Computed values

GaRe5 (Cmmm), -1.5% isotropic strain within the (100) plane / PBEsol / computed band-gap energy: 0.00 eV
Ag2BeS4Si (I-42m) / MACE-MPA-0 (machine-learned potential) / mean atomic volume: 19.5 Å³/atom
CdTe7Zn6 (R3m) / r2SCAN / lowest Γ-point phonon frequency excluding acoustic modes (imaginary reported as negative): 21.67 cm⁻¹ / ⟨ε_∞⟩: 7.852 / zero-frequency electronic refractive index (directional average): 2.802
Al3NiRu2 (P-3m1), 5 GPa / PBEsol / computed band-gap energy: 0.00 eV
AlMgNi2 (P4/mmm) / PBEsol / ΔH_f: -0.42 eV per atom
GaAlNP (P3m1), at 4.5 GPa / r2SCAN / mean atomic volume: 14.9 Å³/atom
ScMn2Si2 (I4/mmm) / LDA / density of states within about 0.2 eV of the Fermi energy: 0.626 states/eV per atom / spin polarisation near the Fermi level: 24.02 % / largest atomic spin magnetic moment: 1.617 Bohr magnetons
ordered NbGe0.25Sn0.75 (P-43m) / PBEsol (remark: without LO-TO splitting) / top zone-centre optical mode: 264 cm⁻¹
NiAu3 (I4/mmm) / WC / mean atomic volume: 15.7 Å³/atom
ordered Al0.75Ga0.25O (P1), uniaxial [001] strain of -1.2% / GW (G0W0 from HSE06) / computed E_g^dir: 4.892 eV
Ga3PAs2 (I-4m2), +1.2% biaxial strain in the (001) plane / GFN1-xTB (tight binding) / mean atomic volume: 23.7 Å³/atom
HfSn2 (I4/mmm) / r²SCAN+rVV10+SOC / ΔH_f: -0.19 eV per atom
CdSeTe2Zn2 (P2), +2.4% strain along [010], no Poisson relaxation / r2SCAN / elastic strain energy: 4.335 meV per atom / uniaxial stress (+ tensile, − compressive): 2.212 GPa
ordered Zn0.5Hg0.5Se (Cm) / MACE-MPA-0 (machine-learned potential) / mean atomic volume: 27.1 Å³/atom
Ni2Pt3 (C2/m), cell parameters taken from Rh3Ni2 / HISS / computed band-gap energy: 0.00 eV
MgHg3S4 (P-4m2) / r2SCAN (remark: doubtful: two programs disagree under PBEsol) / isotropic average of the lattice thermal conductivity tensor at 300 K: 1.131 W m⁻¹ K⁻¹ / phonon thermal conductivity perpendicular to the c-axis at 300 K: 1.394 W m⁻¹ K⁻¹ / κ_l,avg (300 K, no isotope scattering): 1.143 W m⁻¹ K⁻¹
Cd3Zn3S2Se4 (P3m1) / PET-OMat-S (machine-learned potential) / mean atomic volume: 25.5 Å³/atom
Al4CoCu (R-3m), cell parameters taken from PtCuAl4 / PBEsol / room-temperature resistivity: 10.9 micro-ohm cm
Cl2ILi (P6_3/mmc) / r²SCAN+D3(BJ)-ATM (remark: doubtful) / static k value: 12.9
chalcopyrite-type P2SiZn / r2SCAN / isotropic average of the lattice thermal conductivity tensor at 300 K: 26.86 W m⁻¹ K⁻¹ / phonon thermal conductivity perpendicular to the c-axis at 300 K: 26.07 W m⁻¹ K⁻¹ / c-axis lattice thermal conductivity at 300 K: 28.44 W m⁻¹ K⁻¹ / κ_l,avg (300 K, no isotope scattering): 27.90 W m⁻¹ K⁻¹
Sr2Br3Cl (P-4m2) / PBEsol / bulk modulus: 33 GPa
ordered Zr0.5Ti0.5Te2 (P2/m), +2.4% isotropic strain within the (100) plane / rVV10 / lowest Γ-point phonon frequency excluding acoustic modes (imaginary reported as negative): 61.85 cm⁻¹
RbInW2O8 (P-3m1) / PBEsol / lowest Γ-point phonon frequency excluding acoustic modes (imaginary reported as negative): 22.59 cm⁻¹ / ⟨ε_∞⟩: 2.890 / zero-frequency electronic refractive index (directional average): 1.700 / signed birefringence (n_ε − n_ω): -0.044
Cs2O4W (I-42m) / HSE12 / bulk modulus: 15 GPa